With RPA@r2SCAN, we obtain for cubic Cs2SiH6 (Fm-3m, #225) an E_form of -0.3 eV atom⁻¹. Calculations on monoclinic CaIn2O4 (P21/m, #11) with PBEsol+D3(BJ) yield an E_form of -2.2 eV atom⁻¹. Calculations on tetragonal Hf3ZrC4 (I4/mmm, #139) with DFT (LDA) (remark: doubtful: it includes the strain energy of another functional's geometry) yield an E_form of -1.0 eV atom⁻¹. With hybrid DFT (HSE06), we obtain for trigonal SrScZn2Ga2 (P-3m1, #164) (remark: doubtful: it includes the strain energy of another functional's geometry) an E_form of -0.5 eV atom⁻¹. Calculations on Ag2SiTeO6 (R3) with DFT (r2SCAN) yield an E_form of -1.3 eV atom⁻¹. Calculations on rhombohedral AuSnAs (R3m, #160) with PET-OMat-S (machine-learned potential) yield an E_form of 0.0 eV atom⁻¹. With DFT (LDA), we obtain for rhombohedral CdGa4Sb4Se (R3m, #160) (remark: doubtful: it includes the strain energy of another functional's geometry) an E_form of -0.2 eV atom⁻¹. Calculations on monoclinic BaW2O6 (C2/m, #12) with DFT (LDA) (remark: doubtful: it includes the strain energy of another functional's geometry) yield an E_form of -2.7 eV atom⁻¹.